First-principles data

compound	space group	system	theory	lowest ω_opt(Γ) (< 0 if imaginary) [cm⁻¹]
Sr3Ru2SnO9	P4/mmm	-	MACE-MPA-0 (machine-learned potential)	52.86
Sc2BN3	P-3m1	-	PET-OMat-S (machine-learned potential)	-514.8
ordered Al0.5Ga0.5As	P3m1	on the lattice of AlGaP2	DFT-PBEsol	37.96
Ga2AlAs3	Imm2	+1.5% biaxial strain in the (001) plane	PET-OMat-S (machine-learned potential)	77.46
VS2	-	sheet	PBEsol+U	214.3
In4PAs3	Pmm2	+2.4% biaxial strain in the (001) plane	DFT-PBE	49.88
NaSn2	I4/mmm	on the lattice of NaIn2	MACE-MPA-0 (machine-learned potential)	47.65
ordered W0.5Mo0.5Se2	P-6m2	-	r2SCAN+rVV10	23.37
tetragonal ZrOS	P4/nmm	-	DFT-PBEsol	169.3
InS	Pnnm	+1.2% biaxial strain in the (100) plane	DFT-PBE	42.05
InB2AlP4	Amm2	+2% uniaxial strain along [001]	DFT-r2SCAN	64.58
Cu2AuAl	Fm-3m	-	DFT-PBEsol	154.1
Ni3Pb2	R-3m	-	PET-OMat-S (machine-learned potential)	61.09
ordered W0.5Mo0.5O2	Cmmm	-0.75% uniaxial strain along [010]	DFT-PBE	135.6
ordered CdTe0.5S0.5	P-4m2	-	PET-OMAD-S (machine-learned potential)	40.03
Na3As	P63/mmc	-	PW91	-48.75